First-principles data

Compound, Space group, System, Functional, Result, lab value
orthorhombic Na₃AsS₄, Pmn2₁, -, DFT-PBEsol, strong-absorption onset (α = 10 μm⁻¹) 2.848 eV; power reflection coefficient at 589 nm 14.91 %; real refractive index (589 nm) 2.258; extinction coefficient k at 589 nm 0.000; real refractive index (193 nm) 1.852, -
BaSrGeAs2, P21, -, DFT-PBEsol, strong-absorption onset (α = 10 μm⁻¹) 1.218 eV; power reflection coefficient at 589 nm 41.33 %; real refractive index (589 nm) 3.683; extinction coefficient k at 589 nm 1.783; real refractive index (193 nm) 1.266; extinction coefficient k at 193 nm 2.008, -
α-GaCuO₂, -, "vanadium at the Ga position, x_V = 25%", mBEEF, strong-absorption onset (α = 10 μm⁻¹) 3.009 eV; power reflection coefficient at 589 nm 19.05 %; real refractive index (589 nm) 2.546; extinction coefficient k at 589 nm 0.072; real refractive index (193 nm) 1.944; extinction coefficient k at 193 nm 1.004, -
Tl2InWO3F3, R3, -, DFT-r2SCAN, strong-absorption onset (α = 10 μm⁻¹) 3.102 eV; power reflection coefficient at 589 nm 15.43 %; real refractive index (589 nm) 2.294; extinction coefficient k at 589 nm 0.000; real refractive index (193 nm) 2.221; extinction coefficient k at 193 nm 1.288, -
monoclinic Nb₂Cd₂O₇, C2/m, -, r2SCAN-L, strong-absorption onset (α = 10 μm⁻¹) 3.726 eV; power reflection coefficient at 589 nm 13.61 %; real refractive index (589 nm) 2.169; extinction coefficient k at 589 nm 0.000; real refractive index (193 nm) 2.415; extinction coefficient k at 193 nm 0.893, -
triclinic Zn₃AsPO₈, P1, -, DFT-PBEsol, strong-absorption onset (α = 10 μm⁻¹) 4.139 eV; power reflection coefficient at 589 nm 10.75 %; real refractive index (589 nm) 1.976; extinction coefficient k at 589 nm 0.000; real refractive index (193 nm) 2.064; extinction coefficient k at 193 nm 0.487, -
monoclinic Sc₂YLaO₈, Cm, -, LC-ωPBE, strong-absorption onset (α = 10 μm⁻¹) 11.41 eV; power reflection coefficient at 589 nm 6.870 %; real refractive index (589 nm) 1.710; extinction coefficient k at 589 nm 0.000; real refractive index (193 nm) 1.799; extinction coefficient k at 193 nm 0.000, -
monoclinic ordered Al₀.₅Ga₃.₅C₃, Pm, -, DFT-r2SCAN, strong-absorption onset (α = 10 μm⁻¹) 2.743 eV; power reflection coefficient at 589 nm 31.30 %; real refractive index (589 nm) 3.535; extinction coefficient k at 589 nm 0.127; real refractive index (193 nm) 2.571; extinction coefficient k at 193 nm 2.144, -
orthorhombic ZrSrO₃, Pnma, -, DD-r2SCANH, strong-absorption onset (α = 10 μm⁻¹) 6.551 eV; power reflection coefficient at 589 nm 10.27 %; real refractive index (589 nm) 1.943; extinction coefficient k at 589 nm 0.000; real refractive index (193 nm) 2.546; extinction coefficient k at 193 nm 0.089, -
tetragonal CaMgTe₂Mo₂O₁₂, P4̄, -, rev-vdW-DF2, strong-absorption onset (α = 10 μm⁻¹) 3.131 eV; power reflection coefficient at 589 nm 18.03 %; real refractive index (589 nm) 2.476; extinction coefficient k at 589 nm 0.000; real refractive index (193 nm) 2.400; extinction coefficient k at 193 nm 1.337, -
triclinic SnLi₂Na₂O₄, P1̄, -, DFT-r2SCAN, strong-absorption onset (α = 10 μm⁻¹) 4.431 eV; power reflection coefficient at 589 nm 7.820 %; real refractive index (589 nm) 1.776; extinction coefficient k at 589 nm 0.000; real refractive index (193 nm) 1.867; extinction coefficient k at 193 nm 0.458, -
ilmenite TiNiO₃, R3̄, -, DFT-PBEsol, strong-absorption onset (α = 10 μm⁻¹) 2.087 eV; power reflection coefficient at 589 nm 30.02 %; real refractive index (589 nm) 3.343; extinction coefficient k at 589 nm 0.496; real refractive index (193 nm) 1.503, -
tetragonal TiCdCs₂O₄, I4̄, -, mBJ, strong-absorption onset (α = 10 μm⁻¹) 5.405 eV; power reflection coefficient at 589 nm 8.018 %; real refractive index (589 nm) 1.790; extinction coefficient k at 589 nm 0.000; real refractive index (193 nm) 2.181; extinction coefficient k at 193 nm 0.607, -
Li5AgO4, C2/m, -, evGW@r2SCAN, strong-absorption onset (α = 10 μm⁻¹) 5.181 eV; power reflection coefficient at 589 nm 9.226 %; real refractive index (589 nm) 1.873; extinction coefficient k at 589 nm 0.000; real refractive index (193 nm) 1.785; extinction coefficient k at 193 nm 0.979, -
cubic Ca₄H₃F₅, P4̄3m, -, DFT-PBEsol, strong-absorption onset (α = 10 μm⁻¹) 5.135 eV; power reflection coefficient at 589 nm 7.002 %; real refractive index (589 nm) 1.720; extinction coefficient k at 589 nm 0.000; real refractive index (193 nm) 1.890; extinction coefficient k at 193 nm 0.418, -
rhombohedral Cu₂LaTlCl₆, R3̄, -, DFT-PBEsol, strong-absorption onset (α = 10 μm⁻¹) 2.894 eV; power reflection coefficient at 589 nm 13.26 %; real refractive index (589 nm) 2.145; extinction coefficient k at 589 nm 0.000; real refractive index (193 nm) 1.976; extinction coefficient k at 193 nm 1.208, -
tetragonal CrIn₂O₆, I4̄2m, -, TASK, strong-absorption onset (α = 10 μm⁻¹) 2.909 eV; power reflection coefficient at 589 nm 17.59 %; real refractive index (589 nm) 2.445; extinction coefficient k at 589 nm 0.000; real refractive index (193 nm) 1.713; extinction coefficient k at 193 nm 1.073, -
KNa3H4S4, P1, -, TASK, strong-absorption onset (α = 10 μm⁻¹) 7.722 eV; power reflection coefficient at 589 nm 4.030 %; real refractive index (589 nm) 1.502; extinction coefficient k at 589 nm 0.000; real refractive index (193 nm) 1.735; extinction coefficient k at 193 nm 0.022, -
ZrO2, Pnma, -, revPBE0, strong-absorption onset (α = 10 μm⁻¹) 7.095 eV; power reflection coefficient at 589 nm 10.01 %; real refractive index (589 nm) 1.925; extinction coefficient k at 589 nm 0.000; real refractive index (193 nm) 2.405; extinction coefficient k at 193 nm 0.000, ZrO2 (phase not stated): refractive index = 2.2 (at 633 nm)
Sn2ZnO3, Pmn21, -, DFT-r2SCAN, strong-absorption onset (α = 10 μm⁻¹) 1.958 eV; power reflection coefficient at 589 nm 27.09 %; real refractive index (589 nm) 2.952; extinction coefficient k at 589 nm 0.760; real refractive index (193 nm) 1.681; extinction coefficient k at 193 nm 1.039, -
orthorhombic SnBaS₃, Pnma, -, mBEEF, strong-absorption onset (α = 10 μm⁻¹) 2.905 eV; power reflection coefficient at 589 nm 21.49 %; real refractive index (589 nm) 2.713; extinction coefficient k at 589 nm 0.187; real refractive index (193 nm) 2.207; extinction coefficient k at 193 nm 2.217, -
monoclinic ordered Li₄Zn₀.₅Cd₀.₅N₂, P2/m, -, DFT-HSE06, strong-absorption onset (α = 10 μm⁻¹) 3.041 eV; power reflection coefficient at 589 nm 20.30 %; real refractive index (589 nm) 2.640; extinction coefficient k at 589 nm 0.001; real refractive index (193 nm) 1.717; extinction coefficient k at 193 nm 1.723, -
YGa2ScN4, Pmm2, -, DFT-r2SCAN, strong-absorption onset (α = 10 μm⁻¹) 3.436 eV; power reflection coefficient at 589 nm 20.96 %; real refractive index (589 nm) 2.689; extinction coefficient k at 589 nm 0.000; real refractive index (193 nm) 2.062; extinction coefficient k at 193 nm 1.642, -
Mg4ZnSSe4, P1, -, DFT-PBEsol, strong-absorption onset (α = 10 μm⁻¹) 3.711 eV; power reflection coefficient at 589 nm 18.96 %; real refractive index (589 nm) 2.542; extinction coefficient k at 589 nm 0.000; real refractive index (193 nm) 2.219; extinction coefficient k at 193 nm 1.538, -
rhombohedral GaAl₅N₅P, R3, -, DFT-HSE06, strong-absorption onset (α = 10 μm⁻¹) 4.859 eV; power reflection coefficient at 589 nm 15.15 %; real refractive index (589 nm) 2.275; extinction coefficient k at 589 nm 0.000; real refractive index (193 nm) 2.707; extinction coefficient k at 193 nm 0.785, -
WZ AlAs, -, -, DFT-HSE06, strong-absorption onset (α = 10 μm⁻¹) 3.571 eV; power reflection coefficient at 589 nm 26.20 %; real refractive index (589 nm) 3.097; extinction coefficient k at 589 nm 0.000; real refractive index (193 nm) 1.734; extinction coefficient k at 193 nm 2.973, "AlAs (zincblende, F-43m): refractive index = 3.178 (300 K)"
trigonal Bi₂SrO₆, P3̄1m, "Nb at the Bi position, x_Nb = 16.7%", TASK, strong-absorption onset (α = 10 μm⁻¹) 3.174 eV; power reflection coefficient at 589 nm 12.82 %; real refractive index (589 nm) 2.115; extinction coefficient k at 589 nm 0.000; real refractive index (193 nm) 1.712; extinction coefficient k at 193 nm 0.717, -
triclinic W₆Lu₃LaO₂₄, P1, -, DFT-r2SCAN, strong-absorption onset (α = 10 μm⁻¹) 4.405 eV; power reflection coefficient at 589 nm 14.21 %; real refractive index (589 nm) 2.210; extinction coefficient k at 589 nm 0.000; real refractive index (193 nm) 2.099; extinction coefficient k at 193 nm 0.986, -
triclinic BiBaO₃, P1̄, -, DFT-r2SCAN, strong-absorption onset (α = 10 μm⁻¹) 1.214 eV; power reflection coefficient at 589 nm 9.067 %; real refractive index (589 nm) 1.595; extinction coefficient k at 589 nm 0.531; real refractive index (193 nm) 2.189; extinction coefficient k at 193 nm 0.937, -
tetragonal CuRb₅O₂Te, P4/mmm, -, GW (G₀W₀@r2SCAN), strong-absorption onset (α = 10 μm⁻¹) 3.804 eV; power reflection coefficient at 589 nm 9.130 %; real refractive index (589 nm) 1.866; extinction coefficient k at 589 nm 0.000; real refractive index (193 nm) 1.751; extinction coefficient k at 193 nm 1.150, -
BaGa2B2O7, R32, -, DFT-PBEsol, strong-absorption onset (α = 10 μm⁻¹) 5.622 eV; power reflection coefficient at 589 nm 6.784 %; real refractive index (589 nm) 1.704; extinction coefficient k at 589 nm 0.000; real refractive index (193 nm) 1.957; extinction coefficient k at 193 nm 0.332, -
monoclinic Zn₂Ag₂TeO₆, C2/m, -, DFT-HSE06, strong-absorption onset (α = 10 μm⁻¹) 4.729 eV; power reflection coefficient at 589 nm 10.77 %; real refractive index (589 nm) 1.977; extinction coefficient k at 589 nm 0.000; real refractive index (193 nm) 2.279; extinction coefficient k at 193 nm 0.959, -